{"formula": "tetragonal cadmium sulphide", "sg": "P42/mnm", "case": "uniaxial strain ε = -1.2% along [110]", "xc": "r²SCAN", "ε(0)": 8.5, "measured": "unstrained CdS (P63mc): static permittivity 9.02 (300 K, for shear acoustic mode)"}
{"formula": "Au2HgCl3I", "sg": "P1", "xc": "r²SCAN", "ε(0)": 10.5}